Calculations on N on O's site next to interstitial H in hexagonal La2O3 (P-3m1) (charge -1, spin 1/2, on the O site with 6 La at a mean 2.73 Å, about C3v symmetry, nucleus: La with 6 O at 2.36 to 2.78 Å, 1 H at 2.38 Å and 1 N at 2.83 Å, 2.38 Å from the atom with the most spin, mean of 3 alike) with DD-PBE0 on HSE06 geometries (remark: hardly checked against measurements for such a metal; this charge is never the stable one; the orbital term is left out, and may be large; the isotropic part lacks core polarization) yield an isotropic ¹³⁹La hyperfine coupling a of -17.6 MHz and an axial ¹³⁹La hyperfine coupling b (A∥ = a + 2b) of 5.13 MHz.